Computed values

With r2SCAN, we obtain for a free-standing (001) slab, 1.18 nm thick, of niobium monoarsenide (I41md, #109) (8 atomic planes, different top and bottom terminations (top: Nb), ordered array of 8.3 Cl adatoms per nm² on the upper surface, at 300 K, current flow in the poorer-conducting in-plane ⟨100⟩ direction) (remark: not checked against measurements) a G_ball/W of 3.35 G₀/nm, an area-specific ballistic conductance G_bal/A of 0.220 ×10¹⁵ S/m², a conductance per unit cross section relative to bulk in the ballistic limit of 4.37 and a conductivity relative to bulk at the same constant relaxation time of 2.84.

With r²SCAN on HSE06 geometries, we obtain for a Cr-for-Ga substitution (CrGa) in indium gallium zinc oxide (P2/m, #10) (Ga and Zn ordered in rows, charge 0, spin 3/2, about Cs symmetry, nucleus: In with 6 O at 2.16 to 2.25 Å, 3.67 Å from the atom with the most spin) (remark: the isotropic part lacks core polarization) a Fermi contact hyperfine parameter a of ¹¹⁵In of 16.4 MHz and a ¹¹⁵In dipolar hyperfine coupling T (A∥ = A_iso + 2T) of 0.83 MHz.

Calculations on gaseous HfI2 (name: hafnium diiodide) with B2GP-PLYP-D3(BJ)//ωB97X-D3(BJ) (remark: not checked against measurements) yield an ionisation energy (vertical) of 7.53 eV, an adiabatic ionization energy of 7.11 eV and an adiabatic electron affinity (AEA) of 1.51 eV.

Calculations on a Si vacancy near the interface of SiO2 on Si(001) under 1.5% biaxial tension (7.6 Å on the Si side of interface 1, site bonded to 4 Si atoms) with HISS (remark: one site in one model; the same calculation in HSE06 missed its lab check) yield a defect level (+1/0) above E_V of silicon of 0.38 eV and a defect level (0/-1) above E_V of silicon of 0.72 eV.

Calculations on the recoil ejection of F from the surface of Si(100)-(2×1), with one OH and one H on each dimer, and every OH on the same side of the row, then modified (OH replaced by F: 2.5 per nm²) (kick along the outward normal to the F atom, which has 1 F-Si bond to the surface and lies 0.60 Å below the highest atom, 1.18 nm² cell at 0 K, one trajectory after a recoil of 6.895 eV) with r²SCAN molecular dynamics yield an attractive force drawing F back to the surface after 6.72 fs of 3.82 eV/Å, an attractive force drawing F back to the surface after 14.71 fs of 2.93 eV/Å, an attractive force drawing F back to the surface after 23.71 fs of 2.06 eV/Å, an attractive force drawing F back to the surface after 34.21 fs of 1.12 eV/Å, an attractive force drawing F back to the surface after 47.71 fs of 0.55 eV/Å and an attractive force drawing F back to the surface after 62.71 fs of 0.26 eV/Å.

With transition-state theory on ωB97M(2)//PBE0-D3(BJ) with Lindemann falloff, we obtain for the gas-phase reaction W((CH3)3CN)2(N(CH3)2)2 → WH((CH3)3CN)2(N(CH3)2) + CH3NCH2 (remark: the same calculation in ωB97M-V missed its lab check on main-group rates) a log10(k_uni/s⁻¹) at 300 °C, 100 Pa N2 buffer gas of -6.4.

With PBEsol + dilute-defect thermodynamics, we obtain for HfSi (Pnma) (0.2 at.% excess Si) (remark: the same calculation in r2SCAN missed its lab check on diffusion in compounds; a lower path may exist) a total effective activation energy Q_b for diffusion parallel to the b axis by the Si antisite/vacancy defect pair at 300 °C, sum of formation and migration terms of 3.47 eV and an apparent activation energy for b-axis diffusion at 300 °C, Hf interstitial mechanism, formation plus migration of 10.87 eV.

With r²SCAN+rVV10//rev-vdW-DF2, we obtain for SiH3Cl on Si-terminated tetragonal MoSi2(112) (remark: the same calculation in rev-vdW-DF2 missed its lab check) an adsorption energy E_ads (negative = bound) of -0.35 eV and a ΔE_form with SiH4, HCl and H2 gases as the energy reference of -1.14 eV.